{"formula": "MnGeSe₄", "sg": "P2/m", "case": "spins antiparallel between neighbouring (010) planes", "xc": "r2SCAN+rVV10", "magnetic moment per atom [μB/atom]": 0.00}
{"formula": "Ba₂RuCoO₆", "sg": "Fm-3m", "xc": "DFT (LDA)", "magnetic moment per atom [μB/atom]": 0.50}
{"formula": "Ba₂CaOsO₆", "sg": "I4/m", "xc": "SCAN+rVV10", "remark": "not the ground state", "magnetic moment per atom [μB/atom]": 0.20}
{"formula": "Na₃PuO₄", "sg": "Fmmm", "xc": "AM05+U", "magnetic moment per atom [μB/atom]": 0.38}
{"formula": "Pt₅NiAs", "sg": "P4/mmm", "xc": "hybrid DFT (HSE06)", "magnetic moment per atom [μB/atom]": 0.00}
{"formula": "FeSn₂", "sg": "I4/mcm", "case": "strained +4.5% in shear between [100] and [001]", "xc": "WC", "magnetic moment per atom [μB/atom]": 0.46}
{"formula": "Na2MoF6", "sg": "P-31m", "xc": "DFT (LDA)", "magnetic moment per atom [μB/atom]": 0.22}
{"formula": "Fe₂CoPdNi₄", "sg": "P4/mmm", "case": "using the Fe₂PtPdNi₄ cell parameters", "xc": "DFT (r2SCAN)", "magnetic moment per atom [μB/atom]": 1.42}
{"formula": "NiNa₂CuO₄", "sg": "P2/m", "xc": "BEEF-vdW", "magnetic moment per atom [μB/atom]": 0.31}
{"formula": "Mn₂CuGaN", "sg": "P4/mmm", "xc": "WC", "remark": "not the ground state", "magnetic moment per atom [μB/atom]": 1.14}
{"formula": "MnGa₄", "sg": "Im-3m", "case": "under biaxial strain of +1% in the (110) plane", "xc": "DFT (r2SCAN)", "remark": "not the ground state", "magnetic moment per atom [μB/atom]": 0.17}
{"formula": "Fe-langasite Sr₃Fe₃Si₂NbO₁₄", "case": "two-up, one-down spin sequence", "xc": "PBEsol+SOC", "magnetic moment per atom [μB/atom]": 0.22}
{"formula": "Sr₃NiO₄", "sg": "Pm-3m", "case": "using the Sr₃PbO₄ cell parameters", "xc": "TASK", "magnetic moment per atom [μB/atom]": 0.25}
{"formula": "Fe₅Co₂Pd", "sg": "I-4m2", "case": "under biaxial strain of +1.5% in the (001) plane", "xc": "r2SCAN-L", "magnetic moment per atom [μB/atom]": 2.14}
{"formula": "Ta3Fe2Au", "sg": "P4/mmm", "case": "on the lattice of Zr3Fe2Au", "xc": "DFT (r2SCAN)", "magnetic moment per atom [μB/atom]": 0.46}
{"formula": "Co₂GeSi", "sg": "Pmma", "case": "using the Pt₂GeSi cell parameters", "xc": "DFT (PBEsol)", "magnetic moment per atom [μB/atom]": 0.35}
{"formula": "C₄H₁₂Br₄CuN₂", "sg": "C2/c", "case": "pressurized to 6 GPa", "xc": "HISS", "magnetic moment per atom [μB/atom]": 0.04}
{"formula": "Ru₂Co₂Cu", "sg": "I4mm", "xc": "DFT (PBEsol)", "magnetic moment per atom [μB/atom]": 0.15}
{"formula": "SrMnGe", "sg": "P4/nmm", "xc": "DFT (PBEsol)", "magnetic moment per atom [μB/atom]": 0.73}
{"formula": "RuCo₃CuAl₃", "sg": "P4mm", "xc": "DFT (r2SCAN)", "magnetic moment per atom [μB/atom]": 0.54}
{"formula": "Ag₂MnTeO₆", "sg": "R3", "xc": "DFT (PBEsol)", "magnetic moment per atom [μB/atom]": 0.30}
{"formula": "CrVZrN₃", "sg": "P3m1", "xc": "DFT (r2SCAN)", "magnetic moment per atom [μB/atom]": 0.49}
{"formula": "Ba₂NiF₆", "sg": "P-3m1", "xc": "WC", "magnetic moment per atom [μB/atom]": 0.22}
{"formula": "Sr3MnN3", "sg": "P63/m", "case": "+1% biaxial strain in the (0001) plane, other dimensions held", "xc": "DFT (r2SCAN)", "magnetic moment per atom [μB/atom]": 0.19}